compound	case	method	remark	result
clean Cu(111) surface	reaction [C4H9S]* + Ru(dmbd)(CO)3 → [C4H9S]Ru(dmbd)(CO)2* + CO (Ru(dmbd)(CO)3 = tricarbonyl(2,3-dimethylbutadiene)ruthenium) at a full inhibitor layer of butanethiol (bound by BuSH → C4H9S* + ½ H2; 6.1 per nm²), 1.48 nm² cell, gas at 10 Pa	transition-state theory on r2SCAN+rVV10	not checked against measurements; from a constrained structure, not a true saddle; the final products' energy is unknown; with estimated vibrations	log10 of the net rate per site in s⁻¹, ignoring competing reactions (150 °C) -89.8; log10 of the net rate per site in s⁻¹, ignoring competing reactions (250 °C) -73.3; log10 of the net rate per site in s⁻¹, ignoring competing reactions (350 °C) -62.1
non-crystalline Si<sub>3</sub>N<sub>4</sub> with 4.3 surface NH<sub>2</sub> and 4.3 surface NH per square nanometer	reaction [C2F3O2]* + HfCp(NMe2)3 → NMe2* + [C2F3O2]Hf(C5H5)(NMe2)2 (HfCp(NMe2)3 = (cyclopentadienyl)tris(dimethylamido)hafnium) at a full inhibitor layer of CF3COOH (bound by CF3COOH + NH2* → C2O2F3* + NH3; 3.4 per nm²), 1.16 nm² cell, gas at 10 Pa	transition-state theory on r2SCAN+rVV10	not checked against measurements; a higher saddle may lie on the way; its edge-sharing tetrahedra may be unusually reactive; one patch of a glass that a learned potential made; the slab has a lower form; with estimated vibrations	log10 of the net rate per site in s⁻¹, ignoring competing reactions (150 °C) -30.0; log10 of the net rate per site in s⁻¹, ignoring competing reactions (250 °C) -25.1; log10 of the net rate per site in s⁻¹, ignoring competing reactions (350 °C) -21.8
clean TiN (100) facet	reaction Hf(NEtMe)4 → C12H31HfN4* + H* (by C-H scission, on the surface's metal atoms; Hf(NEtMe)4 = tetrakis(ethylmethylamido)hafnium), 1.16 nm² cell, gas at 10 Pa	transition-state theory on rev-vdW-DF2//r2SCAN+rVV10	this method missed its lab check on sticking probabilities; assumes that the H is carried off; crowded by its periodic images	log10 of the net rate per site in s⁻¹, ignoring competing reactions (150 °C) 0.8; log10 of the net rate per site in s⁻¹, ignoring competing reactions (250 °C) 3.0; log10 of the net rate per site in s⁻¹, ignoring competing reactions (350 °C) 2.0; log10 of the net rate per site in s⁻¹, ignoring competing reactions (450 °C) 0.7
amorphous SiO<sub>2</sub> with 4.1×10¹⁴ OH/cm²	reaction O-[C2H6ClSi]* + MoCl5 → O-MoCl4* + [C2H6ClSi]Cl at a full inhibitor layer of dichlorodimethylsilane (bound by SiMe2Cl2 + H* → SiC2H6Cl* + HCl; 2.8 per nm²), less one molecule per cell,, 1.45 nm² cell, gas at 10 Pa	transition-state theory on rev-vdW-DF2//r2SCAN+rVV10	not checked against measurements; from a constrained structure, not a true saddle; one patch of a glass that a learned potential made; the slab has a lower form; the true top may be higher; with estimated vibrations	log10 of the net rate per site in s⁻¹, ignoring competing reactions (250 °C) -7.7; log10 of the net rate per site in s⁻¹, ignoring competing reactions (400 °C) -6.3; log10 of the net rate per site in s⁻¹, ignoring competing reactions (550 °C) -5.3
clean W(110) surface	reaction [C4H12NSi]* + Mo(NtBu)2(NMe2)2 → NMe2* + [C4H12NSi]Mo(NtBu)2(NMe2)* (Mo(NtBu)2(NMe2)2 = bis(tert-butylimido)bis(dimethylamido)molybdenum) at a full inhibitor layer of bis(dimethylamino)dimethylsilane (bound by SiMe2(NMe2)2 → SiC4H12N* + C2H6N*; 1.3 per nm²), 1.48 nm² cell, gas at 10 Pa	transition-state theory on optB88-vdW//r2SCAN+rVV10	not checked against measurements; a higher saddle may lie on the way; with estimated vibrations	log10 of the net rate per site in s⁻¹, ignoring competing reactions (150 °C) -36.1; log10 of the net rate per site in s⁻¹, ignoring competing reactions (250 °C) -30.5; log10 of the net rate per site in s⁻¹, ignoring competing reactions (350 °C) -26.6
clean Ru(0001) surface	reaction [C4H4S]* + Ru(tmm)(CO)3 → [C4H4S]Ru(tmm)(CO)2* + CO (Ru(tmm)(CO)3 = tricarbonyl(trimethylenemethane)ruthenium) at a full inhibitor layer of thiophene (bound by thiophene → C4H4S*; 2.5 per nm²), less one molecule per cell,, 1.57 nm² cell, gas at 10 Pa	transition-state theory on r2SCAN+rVV10	not checked against measurements; from a constrained structure, not a true saddle; other bonds change too; the top may be a constrained point on the way into the layer; with estimated vibrations	log10 of the net rate per site in s⁻¹, ignoring competing reactions (150 °C) 3.0; log10 of the net rate per site in s⁻¹, ignoring competing reactions (250 °C) 2.1; log10 of the net rate per site in s⁻¹, ignoring competing reactions (350 °C) 1.6
bare Mo(110)	reaction Mo(NtBu)2(NMe2)2 → Mo(NtBu)2(NMe2)* + NMe2* (Mo(NtBu)2(NMe2)2 = bis(tert-butylimido)bis(dimethylamido)molybdenum) at a full inhibitor layer of pyridine (bound by pyridine → C5H4N* + ½ H2; 4.6 per nm²), less one molecule per cell,, 1.54 nm² cell, gas at 10 Pa	transition-state theory on r2SCAN+rVV10	not checked against measurements; from a constrained structure, not a true saddle; its electronic state is in doubt; the top may be a constrained point on the way into the layer; with estimated vibrations	log10 of the net rate per site in s⁻¹, ignoring competing reactions (150 °C) -22.1; log10 of the net rate per site in s⁻¹, ignoring competing reactions (250 °C) -19.1; log10 of the net rate per site in s⁻¹, ignoring competing reactions (350 °C) -17.6
amorphous Al<sub>2</sub>O<sub>3</sub> with 7.2×10¹⁴ OH/cm²	reaction WF6 → WF5* + F* at a full inhibitor layer of aniline (bound by aniline + OH* → C6H6N* + H2O; 4.5 per nm²), less one molecule per cell,, 1.11 nm² cell, gas at 10 Pa	transition-state theory on optB88-vdW//r2SCAN+rVV10	not checked against measurements; an unconfirmed saddle; one patch of a glass that a learned potential made; the product can fall back, so it assumes a further step that takes 1 s; the slab has a lower form; with estimated vibrations	log10 of the net rate per site in s⁻¹, ignoring competing reactions (250 °C) -11.2; log10 of the net rate per site in s⁻¹, ignoring competing reactions (400 °C) -10.8; log10 of the net rate per site in s⁻¹, ignoring competing reactions (550 °C) -11.2
amorphous TiO<sub>2</sub> with 4.1×10¹⁴ OH/cm²	reaction O-H* + Ti(NMe2)4 → O-Ti(NMe2)3* + HNMe2 (Ti(NMe2)4 = tetrakis(dimethylamido)titanium) at a full inhibitor layer of (dimethylamino)trimethylsilane (bound by SiMe3(NMe2) + H* → SiC3H9* + C2H7N; 3.4 per nm²), less one molecule per cell,, 1.46 nm² cell, gas at 10 Pa	transition-state theory on rev-vdW-DF2//r2SCAN+rVV10	not checked against measurements; one patch of a glass that a learned potential made; with estimated vibrations	log10 of the net rate per site in s⁻¹, ignoring competing reactions (150 °C) 4.0; log10 of the net rate per site in s⁻¹, ignoring competing reactions (250 °C) 2.7; log10 of the net rate per site in s⁻¹, ignoring competing reactions (350 °C) 1.6
amorphous HfO<sub>2</sub> with 6.7×10¹⁴ OH/cm²	reaction Hf(NMe2)4 → HfC8H24N4(H)* (in which the surface's O-H bond parts, with what it took from the surface in brackets; Hf(NMe2)4 = tetrakis(dimethylamido)hafnium) at a full inhibitor layer of hexafluoroacetylacetone (enol) (bound by Hhfac + OH* → C5HO2F6* + H2O; 2.5 per nm²), 1.19 nm² cell, gas at 10 Pa	transition-state theory on r2SCAN+rVV10	not checked against measurements; an unconfirmed saddle; one patch of a glass that a learned potential made; other bonds change too; the product can fall back, so it assumes a further step that takes 1 s; with estimated vibrations	log10 of the net rate per site in s⁻¹, ignoring competing reactions (150 °C) -19.0; log10 of the net rate per site in s⁻¹, ignoring competing reactions (250 °C) -19.4; log10 of the net rate per site in s⁻¹, ignoring competing reactions (350 °C) -19.6